crystal & functional & remark & energy of the doublet relative to the quartet [kJ/mol] \\
\hline
gaseous IrF4I2 & r²SCAN-D4//ωB97X-D3(BJ) & the doublet is spin-contaminated, so the true gap may be twice this; a species has a lower, rearranged form; strong spin-orbit coupling is left out & 34.0 \\